Computed values

With DD-PBE0, we obtain for amorphous indium gallium zinc oxide (In:Ga:Zn = 2:1:1 in atomic ratio) with interstitial hydrogen (171-atom supercell, sample 7, E_F at the CBM, referenced to ½H₂) (remark: a learned potential made the glass; the activation energy is too high, to judge by measurements) a formation energy of the most stable site plus percolation barrier for migration, charge +1 of 0.33 eV.